At the DFT-PBEsol level, an isolated sheet of Ga1 In2 Se3 (uniaxial strain ε$_{xx}$ = -0.5%, x ∥ shortest lattice vector) shows a CBM effective mass of 0.17 m₀.
At the HSE06@PBE level, cinnabar mercury telluride ((0001) in-plane biaxial strain of +1%) shows a computed band gap E$_{g}$ of 1.24 eV. In experiments on unstrained HgTe (phase not stated), the band gap is 0.0 eV (zero-gap material).